1. Sc2NiAl8 in P4/mmm: r²SCAN a-axis length 4.111 angstrom, lattice parameter c 10.68 angstrom
2. B1 CrN, Cr-site Al, 1/16 substitution: GGA-PBEsol (remark: not the ground state) a-axis length 4.057 angstrom, avg. dopant–NN distance (6 neighbors) 1.999 angstrom, relative variation of the volume per atom 0.690 %
3. ScHfIrRh in F-43m, Rh-site Ni, 1/8 substitution: r²SCAN a-axis length 6.466 angstrom, avg. dopant–NN distance (8 neighbors) 2.777 angstrom, relative variation of the volume per atom -0.368 %
4. wolframite-type ScTaO4 in P2/c, Gd substituting for Sc, 1 in 4: GGA-PBEsol a-axis length 4.882 angstrom, cell parameter along the b axis 5.674 angstrom, lattice parameter c 5.148 angstrom, avg. dopant–NN distance (6 neighbors) 2.263 angstrom, relative variation of the volume per atom 2.850 %
5. B4PAsSb2 in Pmm2, Se substituting for As, 1 in 8: r²SCAN a-axis length 3.509 angstrom, cell parameter along the b axis 3.517 angstrom, lattice parameter c 9.896 angstrom, avg. dopant–NN distance (4 neighbors) 2.166 angstrom, relative variation of the volume per atom 0.075 %
6. Ge7SSe5Te in Cm: GGA-PBEsol a-axis length 6.814 angstrom, cell parameter along the b axis 3.934 angstrom, lattice parameter c 23.22 angstrom
7. Ba2IrGaN in P4/mmm, Bi substituting for Ir, 1 in 6: r²SCAN a-axis length 5.852 angstrom, lattice parameter c 3.914 angstrom, avg. dopant–NN distance (2 neighbors) 2.403 angstrom, relative variation of the volume per atom 3.825 %
8. HfPd9Zn2 in P4/mmm, Pd-site Pt (site 2 of 4), 1/36 substitution: r²SCAN a-axis length 3.930 angstrom, lattice parameter c 11.65 angstrom, avg. dopant–NN distance (12 neighbors) 2.746 angstrom, relative variation of the volume per atom 0.034 %
9. PbCdSe2 in C2/m, Li substituting for Pb (site 1 of 2), 1 in 12: r²SCAN a-axis length 7.210 angstrom, cell parameter along the b axis 4.163 angstrom, lattice parameter c 27.49 angstrom, avg. dopant–NN distance (6 neighbors) 2.951 angstrom, relative variation of the volume per atom -1.435 %
10. Al6As5Sb in R3, Sb-site P, 1/4 substitution: r²SCAN a-axis length 7.001 angstrom, lattice parameter c 19.95 angstrom, avg. dopant–NN distance (4 neighbors) 2.404 angstrom, relative variation of the volume per atom -1.518 %
11. TiSnS3Se in Imm2, Sb substituting for Se, 1 in 6: r²SCAN a-axis length 6.914 angstrom, cell parameter along the b axis 7.745 angstrom, lattice parameter c 10.57 angstrom, avg. dopant–NN distance (4 neighbors) 2.872 angstrom, relative variation of the volume per atom 2.690 %
12. In3SnBi in P-1, Sn-site Sb, 1/6 substitution: r²SCAN a-axis length 4.907 angstrom, cell parameter along the b axis 5.019 angstrom, lattice parameter c 12.05 angstrom, avg. dopant–NN distance (12 neighbors) 3.516 angstrom, relative variation of the volume per atom 0.813 %
13. BaS3 in Aea2: HSE (remark: doubtful: two programs disagree under PBEsol) a-axis length 7.080 angstrom
14. MoW2O8 in Amm2, O-site N (site 2 of 6), with 6.25% nitrogen: r²SCAN a-axis length 3.776 angstrom, cell parameter along the b axis 6.511 angstrom, lattice parameter c 10.20 angstrom, avg. dopant–NN distance (3 neighbors) 2.018 angstrom, relative variation of the volume per atom 0.082 %
15. ZrIr2Cu in P4/mmm, Ir-site Au, with 12.5% gold: r²SCAN a-axis length 4.032 angstrom, lattice parameter c 3.748 angstrom, avg. dopant–NN distance (12 neighbors) 2.818 angstrom, relative variation of the volume per atom 1.332 %
16. In3Ga3As2Sb4 in Pmm2, Cd substituting for Ga (site 1 of 3), 1 in 6: r²SCAN a-axis length 4.356 angstrom, cell parameter along the b axis 4.394 angstrom, lattice parameter c 18.87 angstrom, avg. dopant–NN distance (4 neighbors) 2.769 angstrom, relative variation of the volume per atom 1.047 %
17. Ti2AlC MAX phase in P63/mmc, Ti-site Y, 1/16 substitution: r²SCAN a-axis length 3.087 angstrom, lattice parameter c 13.86 angstrom, avg. dopant–NN distance (3 neighbors) 2.362 angstrom, relative variation of the volume per atom 3.178 %
18. In4P3As in I212121, In-site Pb (next to 4 P), with 12.5% lead: r²SCAN a-axis length 6.014 angstrom, cell parameter along the b axis 6.015 angstrom, lattice parameter c 24.06 angstrom, avg. dopant–NN distance (4 neighbors) 2.731 angstrom, relative variation of the volume per atom 2.976 %
19. Ge2Si3 in Imma, Si-site Ga (site 1 of 3), with 8.33% gallium: r²SCAN a-axis length 3.906 angstrom, cell parameter along the b axis 3.901 angstrom, lattice parameter c 27.89 angstrom, avg. dopant–NN distance (4 neighbors) 2.419 angstrom, relative variation of the volume per atom 0.762 %
20. Sc4BiS2 in P21/m: r²SCAN a-axis length 3.845 angstrom, cell parameter along the b axis 12.44 angstrom, lattice parameter c 6.395 angstrom
21. LaSc2Ga2 in I4/mmm, Sc-site Nb, 1/10 substitution: r²SCAN a-axis length 4.403 angstrom, lattice parameter c 12.32 angstrom, avg. dopant–NN distance (8 neighbors) 2.901 angstrom, relative variation of the volume per atom -1.406 %
22. LiMn3S4F2 in P-3m1, S-site P (3-fold site), 1/12 substitution: rVV10 a-axis length 3.424 angstrom, lattice parameter c 15.86 angstrom, avg. dopant–NN distance (3 neighbors) 2.376 angstrom, relative variation of the volume per atom -0.028 %
23. Mo2VSe5Te in Cm: r²SCAN+D3(BJ) a-axis length 16.24 angstrom, cell parameter along the b axis 3.347 angstrom, lattice parameter c 7.651 angstrom, theoretical density 6.633 g/cm3, mean NN distance 2.523 angstrom, lattice angle β of the conventional cell 112.9 °
24. ZrIn2, thin film exposing the (001) face, with a thickness of about 14 Å: GGA-PBEsol a-axis length 4.365 angstrom, cell parameter along the b axis 4.365 angstrom, mean NN distance 3.012 angstrom, thickness excluding van der Waals radii 11.79 angstrom
25. C15 NbCo2 in Fd-3m, Lu substituting for Nb, 1 in 8: r²SCAN (remark: doubtful: the cells may be in different spin or electronic states, so their differences needn't come from the stated change) a-axis length 6.811 angstrom, avg. dopant–NN distance (16 neighbors) 2.892 angstrom, relative variation of the volume per atom 6.287 %
26. LaAl3Ge2 in P63/mmc, Al-site Cd (7-fold site), 1/18 substitution: r²SCAN a-axis length 4.570 angstrom, lattice parameter c 13.43 angstrom, avg. dopant–NN distance (7 neighbors) 2.863 angstrom, relative variation of the volume per atom 0.826 %
27. La3SeO3 in R-3: r²SCAN a-axis length 7.055 angstrom, lattice parameter c 21.39 angstrom
28. WMo2Cr in P4/mmm, Mo-site Nb, 1/16 substitution: r²SCAN a-axis length 3.095 angstrom, lattice parameter c 6.178 angstrom, avg. dopant–NN distance (14 neighbors) 2.874 angstrom, relative variation of the volume per atom 0.433 %
29. TeSO4 in Cc, O-site N (site 2 of 4), 1/16 substitution: HSE a-axis length 7.840 angstrom, cell parameter along the b axis 12.57 angstrom, lattice parameter c 4.481 angstrom, average distance from the dopant atom to the nearest neighboring atom 1.542 angstrom, relative variation of the volume per atom 2.233 %
30. chalcopyrite CuInTe2, In-site Sb, 1/8 substitution: r²SCAN a-axis length 6.265 angstrom, lattice parameter c 12.50 angstrom, avg. dopant–NN distance (4 neighbors) 2.986 angstrom, relative variation of the volume per atom 1.161 %
31. Ca3Ga4Al2 in C2/m: r²SCAN a-axis length 10.97 angstrom, cell parameter along the b axis 4.389 angstrom, lattice parameter c 8.645 angstrom, theoretical density 3.783 g/cm3, mean NN distance 2.749 angstrom, lattice angle β of the conventional cell 107.1 °
32. W4MoO12 in I4/mmm, W-site vanadium, 1/8 substitution: r²SCAN a-axis length 7.553 angstrom, lattice parameter c 7.214 angstrom, avg. dopant–NN distance (6 neighbors) 1.951 angstrom, relative variation of the volume per atom -1.015 %